crystal; symmetry; theory; minimum direct energy gap less the fundamental gap with the dielectric-dependent hybrid DD-r²SCANH [eV]
orthorhombic RuSeTe; Pbca; DD-r²SCANH with spin-orbit coupling; 0.00